Crystal, Case, Method, Remark, log10 of the rate constant in s⁻¹ at 400 °C, log10 of the rate constant in s⁻¹ at 600 °C, log10 of the rate constant in s⁻¹ at 800 °C, log10 of the rate constant in s⁻¹ at 1000 °C
otherwise H-covered Si(001) with a (2×1) reconstruction, "reaction GeH3* → GeH* + H2(g) (elimination from an adsorbed fragment; the group's H leaves with one of its own H atoms) at the two atoms of one dimer (Si-GeH3 and Si-H), periodic surface cell, 2.36 nm²", transition-state theory on r2SCAN+rVV10, not checked against measurements; a higher saddle may lie on the way; the surface rearranged as it relaxed, 0.9, 3.7, 5.4, 6.7